First-principles data

| Compound | Case | Theory | Remark | Transition-state energy relative to that on the clean surface, both referenced to the gas phase [eV] |
|---|---|---|---|---|
| the reaction Ru(cyclo[CH2CHCHCHCHCH])* → Ru* + cyclo[CH2CHCHCHCHCH]* on Ru(0001) precovered with 9.8 O per nm² | 1.02 nm² cell | r2SCAN+rVV10//rev-vdW-DF2 | the same calculation in rev-vdW-DF2 missed its lab check on clean surfaces' barriers; the barrier may be too high, as the path starts above the reactants' lowest state; the layer rearranges into a higher form than its reference, and a lower one may exist; the clean surface's value is doubtful; DFT didn't follow the whole path; it binds differently on the clean surface | 2.40 |
| the reaction SiH2Cl2* → SiH2Cl* + Cl* on Si-terminated CoSi2(111) precovered with 6.3 CH2CHCH2 per nm² | 1.12 nm² cell | r2SCAN+rVV10//rev-vdW-DF2 | the same calculation in rev-vdW-DF2 missed its lab check on clean surfaces' barriers; the layer rearranges into a higher form than its reference, and a lower one may exist; the search may have missed a lower arrangement of the layer; the clean surface was searched harder than the layer; only an estimate, as no saddle converged; it binds differently on the clean surface | 6.51 |